compound	space group	system	theory	remark	log₁₀ cv for 50% F trapping at 100 °C (cv in vacancies per host atom)	log₁₀ cv for 50% F trapping at 400 °C (cv in vacancies per host atom)	log₁₀ cv for 50% F trapping at 800 °C (cv in vacancies per host atom)
orthorhombic iridium monosilicide	No. 62	fluorine trapped by the iridium vacancy	PBEsol on rescaled r2SCAN geometries	not checked against measurements	-32.3	-18.0	-11.3